Computed values

1. bare TiN(100), C atom (in C2H6N; bonded to 3 H and N; C-N 1.45 Å) of the adsorbed product of the step Hf(NMe2)3* → Hf(NMe2)2* + NMe2* (earlier: Hf(NMe2)4 dissociates at its bond to NMe2), coverage 0.86 per nm²: r2SCAN ΔSCF on r2SCAN+rVV10 geometries (remark: not checked against measurements; the program warned about the relaxation's electronic state; the product may have lower forms; the hole is probably overscreened in this small cell) core-level C 1s binding-energy shift (relative to C bonded to 3 H and N in gaseous Hf(NMe2)4, a mean over 8 such atoms, after adding the adsorbate-free surface's work function) -2.88 eV, final-state (screening) part of the C 1s shift (relative to C bonded to 3 H and N in gaseous Hf(NMe2)4, a mean over 8 such atoms, after adding the adsorbate-free surface's work function) -2.08 eV
2. hydroxylated monoclinic ZrO2(-111), with 4.5 bridging OH per nm², C atom (bonded to H, 2 C and Hf; one of 2 alike) of intact adsorbed HfCp(NMe2)3, coverage 0.75 per nm²: HSE06 ΔSCF on r2SCAN+rVV10 geometries (remark: not checked against measurements; partly dissociated, with a bond stretched by over 18%; at best metastable, as a reacted form is lower; a bond of the surface opens) C 1s core-level shift with respect to C bound to H, 2 C and Hf in gas-phase CpHf(NMe2)3 -1.70 eV
3. clean GaN(10-10), C atom (in C2H6N; bonded to 3 H and N; one of 2 alike) of reacted SiH(NMe2)3 (split into C4H13N2Si (on Ga and N) and C2H6N (on Ga)), adsorption density 1.01 nm⁻²: PBEsol ΔSCF on r2SCAN+rVV10 geometries (remark: not checked against measurements; other products may be lower) chemical shift ΔEb of the C 1s core level relative to C with 3 H and one N as bonded neighbours in an isolated HSi(NMe2)3 molecule -1.01 eV
4. α-cristobalite SiO2 (101) with a trimethylsiloxy grafting density of 2.4 nm⁻² and a surface OH density of 2.4 nm⁻², C atom (in C5H5F3O2; bonded to 3 H and C) of reacted trifluoroacetylacetone (enol) (turned into C6H8F3O2 (with CH3 from the slab, on Si)), adsorption density 0.61 nm⁻²: HSE06 ΔSCF on r2SCAN+rVV10 geometries (remark: not checked against measurements; one of several forms of this termination; other products may be lower) core-level C 1s binding-energy shift (relative to C bonded to 3 H and C in gaseous Htfac) -1.57 eV
5. amorphous Ta2O5 bearing 4.7 OH groups per square nanometer, C atom (in C8H20N2OTa; bonded to 2 H, N and C; C-N 1.46 Å, C-C 1.52 Å) of the adsorbed product of the step O-Ta(NtBu)(NEt2)2* + H2O → O-Ta(NtBu)(NEt2)(OH)* + HNEt2 (earlier: Ta(NtBu)(NEt2)3 binds at O-H and loses NEt2 as HNEt2), adsorption density 0.79 nm⁻²: r2SCAN ΔSCF on r2SCAN+rVV10 geometries (remark: not checked against measurements; one small patch, and a learned potential made the glass; the surface is metastable, as it has a lower form; the product may have lower forms) core-level C 1s binding-energy shift (relative to C bonded to 2 H, N and C in gaseous Ta(NtBu)(NEt2)3, a mean over 6 such atoms) -0.73 eV, initial-state part of the C 1s shift (relative to C bonded to 2 H, N and C in gaseous Ta(NtBu)(NEt2)3, a mean over 6 such atoms) 0.06 eV, final-state (screening) part of the C 1s shift (relative to C bonded to 2 H, N and C in gaseous Ta(NtBu)(NEt2)3, a mean over 6 such atoms) -0.79 eV
6. hydroxylated monoclinic HfO2(-111) surface (2.3 terminal OH/nm², 2.3 bridging OH/nm²), C atom (in C8H20HfN2; bonded to 3 H and C; one of 4 alike) of the adsorbed product of the step O-H* + O-Hf(NEt2)3* → (O)2Hf(NEt2)2* + HNEt2 (earlier: Hf(NEt2)4 binds at O-H and loses NEt2 as HNEt2), adsorption density 0.76 nm⁻²: PBEsol ΔSCF on r2SCAN+rVV10 geometries (remark: not checked against measurements; the product may have lower forms) core-level C 1s binding-energy shift (relative to C bonded to 3 H and C in gaseous Hf(NEt2)4) -0.18 eV
7. Si(100)-(2×1) with the dangling bond of every dimer atom saturated by one H, C atom (in C5H12CuNO; bonded to 3 H and N; one of 2 alike) of the adsorbed product of the step Si-H* + Cu(dmap)2 → Si-Cu(dmap)* + Hdmap (dmap = 1-dimethylamino-2-propoxo), adsorption density 0.85 nm⁻²: r2SCAN ΔSCF on r2SCAN+rVV10 geometries (remark: not checked against measurements; the product may have lower forms) C 1s core-level shift with respect to C bound to 4 H atoms in gaseous CH4 -0.20 eV, initial-state contribution to the C 1s core-level shift relative to C bonded to 4 H in gas-phase CH4 2.01 eV, final-state contribution to the C 1s core-level shift relative to C bonded to 4 H in gas-phase CH4 -2.21 eV
8. uncovered (111) face of platinum, C atom (in C2H5; bonded to 2 H and C, and to Pt of the surface; one of 2 alike) of the adsorbed product of the step ZnEt* → Zn* + Et* (earlier: ZnEt2 dissociates at its bond to Et), adsorption density 0.94 nm⁻²: PBEsol ΔSCF on r2SCAN+rVV10 geometries (remark: not checked against measurements; the program warned about the relaxation's electronic state; the product may have lower forms) C 1s CLS (reference: C bonded to 3 H and C in gas-phase Et2Zn, work function φ of the adsorbate-free surface added) -1.25 eV
9. SiO2/4H-SiC(1-100), C atom (bonded to 1 C at 1.33 Å and 3 Si at 1.97 to 1.99 Å; bonded to the added C; 0.2 Å into the 4H-SiC from the interface) at interstitial C (charge 0; 1.0 Å into the amorphous SiO2 from the interface) in a stack: PBEsol ΔSCF on HSE06 geometries (remark: atoms' shifts narrowly missed their lab check; one small model of the interface; includes a wider rearrangement of the stack; atoms move off their sites) C 1s binding energy shift with respect to the average in the interior of defect-free 4H-SiC 2.23 eV, C 1s initial-state shift with respect to the average binding energy in the interior of the 4H-SiC without the defect 1.72 eV, total minus initial-state C 1s core-level shift, both referenced to the mean line inside defect-free 4H-SiC 0.51 eV
10. uncovered (0001) face of ruthenium, C atom (bonded to H, 2 C and Hf; one of 5 alike) of intact adsorbed HfCp2Cl2, adsorption density 0.99 nm⁻²: r2SCAN ΔSCF on r2SCAN+rVV10 geometries (remark: not checked against measurements; partly dissociated, with a bond stretched by over 18%) core-level C 1s binding-energy shift (relative to C bonded to H, 2 C and Hf in gaseous HfCp2Cl2, after adding the adsorbate-free surface's work function) -1.04 eV, initial-state part of the C 1s shift (relative to C bonded to H, 2 C and Hf in gaseous HfCp2Cl2, after adding the adsorbate-free surface's work function) 0.92 eV, final-state (screening) part of the C 1s shift (relative to C bonded to H, 2 C and Hf in gaseous HfCp2Cl2, after adding the adsorbate-free surface's work function) -1.96 eV
11. bare β-Si3N4(0001), C atom (bonded to 2 H, O and C; C-O 1.41 Å, C-C 1.51 Å; one of 2 alike) of intact adsorbed Si(OEt)4, coverage 0.67 per nm²: PBEsol ΔSCF on r2SCAN+rVV10 geometries (remark: not checked against measurements; the surface is metastable, as it has a lower form; partly dissociated, with a bond stretched by over 18%) C 1s CLS relative to the free Si(OEt)4 molecule, C bound to 2 H, O and C 0.45 eV
12. 4H-SiC, (Ti_Si–N_C) defect complex, 4H polytype, charge +1, on the C site with 4 Si at 1.88 to 1.90 Å and the Si site with 4 C at 1.88 to 1.89 Å, atom: C with 3 Si at 1.87 to 1.88 Å and 1 Ti at 1.98 Å, 2.0 Å from the defect: HSE06 ΔSCF on r2SCAN geometries (remark: such values missed their lab check) C 1s XPS chemical shift vs. the equivalent site in the defect-free crystal 0.04 eV, C 1s XPS chemical shift vs. the mean of all carbon sites in the defect-free crystal 0.01 eV
13. clean MgO(100), C atom (bonded to 3 H and C; one of 4 alike) of intact adsorbed SiH2(NEt2)2, adsorption density 0.57 nm⁻²: HSE06 ΔSCF on r2SCAN+rVV10 geometries (remark: not checked against measurements) C 1s CLS referenced to C bonded to 3 H and C in the free SiH2(NEt2)2 molecule -0.73 eV
14. adsorbate-free cubic-phase TaN(100) with structural distortion, C atom (bonded to 3 H and C; one of 3 alike) of intact adsorbed AlEt3, adsorption density 0.65 nm⁻²: r2SCAN ΔSCF on r2SCAN+rVV10 geometries (remark: not checked against measurements; the thin slab distorts; the surface is metastable, as it has a lower form; the slab is probably too thin, so it may be 0.4 eV off) core-level C 1s binding-energy shift (relative to C bonded to 3 H and C in gaseous AlEt3, after adding the adsorbate-free surface's work function) -1.43 eV, initial-state part of the C 1s shift (relative to C bonded to 3 H and C in gaseous AlEt3, after adding the adsorbate-free surface's work function) 0.69 eV, final-state (screening) part of the C 1s shift (relative to C bonded to 3 H and C in gaseous AlEt3, after adding the adsorbate-free surface's work function) -2.12 eV
15. uncovered (110) face of molybdenum, C atom (bonded to 3 H and N) of intact adsorbed MeNH2, adsorption density 0.89 nm⁻²: PBEsol ΔSCF on r2SCAN+rVV10 geometries (remark: not checked against measurements) core-level C 1s binding-energy shift (relative to C bonded to 3 H and N in gaseous MeNH2, after adding the adsorbate-free surface's work function) -1.03 eV
16. bare Ir(111), C atom (in C5H7O2; bonded to H and 2 C, and to Ir of the surface) of the adsorbed product of the step Cu(acac)2 → Cu(acac)* + acac*, coverage 0.98 per nm²: PBEsol ΔSCF on r2SCAN+rVV10 geometries (remark: not checked against measurements; the product may have lower forms) work-function-corrected C 1s binding energy shift vs. C with 4 bonded H neighbours in CH4 vapour (Φ of the adsorbate-free surface added) -0.92 eV
17. gaseous 1,2,4-triazole, C atom (bonded to H and 2 N; C-N 1.32 to 1.34 Å), free gas-phase molecule: all-electron r2SCAN ΔSCF on r2SCAN+rVV10 geometries C 1s core-level shift with respect to C bound to 4 H atoms in gaseous CH4 1.90 eV
18. bare (100)-oriented germanium surface with asymmetric dimers in a primitive (2×2) pattern, C atom (in C2H6N; bonded to 3 H and N; one of 2 alike) of reacted Sn(NMe2)4 (split into C6H18N3Sn (on Ge) and C2H6N (on Ge)), adsorption density 0.78 nm⁻²: r2SCAN ΔSCF on r2SCAN+rVV10 geometries (remark: not checked against measurements; other products may be lower) carbon 1s binding energy minus that of carbon bonded to 3 hydrogen atoms and one nitrogen atom in gaseous Sn(NMe2)4 -1.11 eV, C 1s XPS binding energy shift due to initial-state effects, relative to C attached to 3 H and N in tetrakis(dimethylamino)tin (TDMASn) vapor 0.63 eV, ΔEFS, final-state part of the C 1s CLS referenced to C bound to 3 H and N in gaseous Sn(N(CH3)2)4 -1.74 eV
19. C (Fd-3m), Rh on C's site, charge +1, atom: C with 4 C at 1.50 to 1.56 Å and 1 Rh at 2.57 Å, 2.6 Å from the defect: PBEsol ΔSCF on r2SCAN geometries (remark: such values missed their lab check; one k-point can split like atoms by about 0.3 eV) ΔBE(C 1s) vs. defect-free bulk 0.83 eV
20. clean AlN(10-10), C atom (in C2H6N; bonded to 3 H and N; one of 2 alike) of reacted Ta(NMe2)5 (split into C8H24N4Ta (on Al and N) and C2H6N (on Al)), adsorption density 0.59 nm⁻²: HSE06 ΔSCF on r2SCAN+rVV10 geometries (remark: not checked against measurements; other products may be lower) C 1s BE shift, ref. C bonded to 3 H and N in gaseous Ta(NMe2)5 -0.59 eV
21. bare alpha-Al2O3 (1-102), C atom (bonded to 2 O and C, and to O of the surface) of intact adsorbed acetic acid, adsorption density 0.82 nm⁻²: PBEsol ΔSCF on r2SCAN+rVV10 geometries (remark: not checked against measurements; at best metastable, as a reacted form is lower) C 1s core-level shift with respect to C bound to 2 O and another C in gaseous AcOH -0.37 eV
22. bare wurtzite ZnO(10-10) surface, C atom (in C3H7O; bonded to 3 H and C; one of 2 alike) of the adsorbed product of the step Ti(OiPr)4 → Ti(OiPr)3* + OiPr*, adsorption density 0.75 nm⁻²: HSE06 ΔSCF on r2SCAN+rVV10 geometries (remark: not checked against measurements; the product may have lower forms) core-level C 1s binding-energy shift (relative to C bonded to 3 H and C in gaseous Ti(OiPr)4) -0.33 eV
23. bare Ni(111), C atom (in C2H6N; bonded to 3 H and N; one of 2 alike) of the adsorbed product of the step Ti(NMe2)4 → Ti(NMe2)3* + NMe2*, coverage 1.20 per nm²: PBEsol ΔSCF on r2SCAN+rVV10 geometries (remark: not checked against measurements; the product may have lower forms) core-level C 1s binding-energy shift (relative to C bonded to 3 H and N in gaseous Ti(NMe2)4, a mean over 8 such atoms, after adding the adsorbate-free surface's work function) -0.51 eV
24. uncovered (110) face of copper, C atom (in C2H6Al; bonded to 3 H and Al, and to Cu of the surface) of the adsorbed product of the step AlMe3 → AlMe2* + Me*, adsorption density 0.93 nm⁻²: PBEsol ΔSCF on r2SCAN+rVV10 geometries (remark: not checked against measurements; the product may have lower forms) vacuum-referenced C 1s BE shift (adsorbate-free substrate's work function added) from the vapor-phase AlMe3 value for C with bonds to 3 H and Al -1.23 eV